Task: estimate the DFT-LDA result for a FeMnSc₂CGe₂(010) slab (Cm) (3.7 Å thick film).
Answer: magnetic moment per atom 0.42 μ_B/atom

Q: What does DFT (PBEsol) give for an α-ferric oxide(112̄0) slab (R3̄c) (9.4 Å thick film)?
A: The magnetic moment per atom is 0.80 μ_B/atom.

Task: estimate the DFT (r2SCAN) result for CoNb₃C₄ (Pm3̄m).
Answer: magnetic moment per atom 0.15 μ_B/atom

Q: What does TM give for the (110) surface of Zr2TiAl (Fm-3m) (4.8 Å film)?
A: The magnetic moment per atom is 0.63 μ_B/atom.

Task: estimate the HISS result for a NiPt₅(101̄0) slab (P6̄2m) (4.1 Å thick film).
Answer: magnetic moment per atom 0.79 μ_B/atom

Task: estimate the DFT (r2SCAN) result for ZnCo₃ (R3̄m).
Answer: magnetic moment per atom 1.32 μ_B/atom

Q: What does DFT (PBEsol) give for FeB (Cmcm)?
A: The magnetic moment per atom is 0.56 μ_B/atom.
Experimentally, FeB (FeB type, Pnma) has a saturation moment per atom of 0.56 μB (bulk magnetic measurements).

Task: estimate the MS-PBEl result for a slab model of the (001) surface of CuNiTe (film thickness ~12 Å, plane indexed on the ordered lattice, Mn replacing the outermost Cu atoms).
Answer: magnetic moment per atom 0.73 μ_B/atom